At the r2SCAN level, Hf4InGa (space group C2/m) shows a density of 12.04 g cm⁻³, a ⟨dNN⟩ of 2.939 Å, a lattice parameter along the a axis of 10.76 Å, a unit cell dimension b of 3.251 Å, a lattice parameter c of 7.565 Å and a conventional-cell β of 110.5 deg.

According to r2SCAN, Nb2CuAl3 (space group R-3m) has a density of 6.064 g cm⁻³, a ⟨dNN⟩ of 2.619 Å, a lattice parameter along the a axis of 5.127 Å, a lattice parameter c of 11.92 Å and a ⟨d⟩ from the Cu site to its 6 NNs of 2.477 Å.

At the PBEsol level, ErCuGe (space group P63/mmc) shows a density of 9.110 g cm⁻³, a ⟨dNN⟩ of 2.618 Å, a lattice parameter along the a axis of 4.181 Å, a lattice parameter c of 7.306 Å and a ⟨d⟩ from the Er site to its 14 NNs of 3.117 Å.

At the r²SCAN+rVV10 level, W2Pb2S5Se3 (space group P3m1) shows a density of 7.305 g cm⁻³, a ⟨dNN⟩ of 2.588 Å, a lattice parameter along the a axis of 3.570 Å, a lattice parameter c of 24.29 Å and a ⟨d⟩ from the Pb site to its 6 NNs of 2.659 Å.

At the r²SCAN+rVV10 level, AlB5N5As (space group P-6m2) shows a density of 2.459 g cm⁻³, a ⟨dNN⟩ of 1.704 Å, a lattice parameter along the a axis of 2.951 Å, a lattice parameter c of 20.23 Å and a ⟨d⟩ from the As site to its 3 NNs of 1.704 Å.

According to PBEsol, Ti4CoO8 (space group C2/m) has a density of 4.522 g cm⁻³, a ⟨dNN⟩ of 1.945 Å, a lattice parameter along the a axis of 9.276 Å, a unit cell dimension b of 5.886 Å, a lattice parameter c of 6.841 Å and a conventional-cell β of 131.9 deg.

At the PBEsol level, InF3 (space group R-3c) shows a density of 4.750 g cm⁻³, a ⟨dNN⟩ of 2.084 Å, a shortest In–neighbor distance in the first coordination shell of 2.084 Å and a maximum distance from In to its first-shell neighbors of 2.084 Å. Experimentally, it has a density of 4.39 g/cm³ (hexagonal, 298 K).

According to r2SCAN, Au2Pb5 (space group R-3m) has a density of 11.61 g cm⁻³, a ⟨dNN⟩ of 2.987 Å, a lattice parameter along the a axis of 4.753 Å, a lattice parameter c of 31.36 Å and a ⟨d⟩ from the Au site to its 8 NNs of 3.022 Å.

According to PBEsol, MnFe2PtPd2 (space group P2/m) (remark: not the ground state) has a density of 11.74 g cm⁻³, a ⟨dNN⟩ of 2.610 Å, a lattice parameter along the a axis of 4.558 Å, a unit cell dimension b of 2.731 Å, a lattice parameter c of 6.536 Å and a conventional-cell β of 92.68 deg.

According to r2SCAN, RuIn2 (space group P4/mmm) has a density of 8.690 g cm⁻³, a ⟨dNN⟩ of 2.740 Å, a lattice parameter along the a axis of 4.557 Å, a lattice parameter c of 3.043 Å and a ⟨d⟩ from the Ru site to its 10 NNs of 2.800 Å.

According to HSE06, AuNbN2 (space group R-3m) has a density of 9.969 g cm⁻³, a ⟨dNN⟩ of 2.061 Å, a lattice parameter along the a axis of 3.145 Å, a lattice parameter c of 18.54 Å and a ⟨d⟩ from the Au site to its 2 NNs of 2.051 Å.

According to r²SCAN+rVV10, WVTe4 (space group Cmm2) has a density of 7.970 g cm⁻³, a ⟨dNN⟩ of 2.687 Å, a lattice parameter along the a axis of 3.589 Å, a unit cell dimension b of 14.01 Å, a lattice parameter c of 6.176 Å and a ⟨d⟩ from the V site to its 6 NNs of 2.687 Å.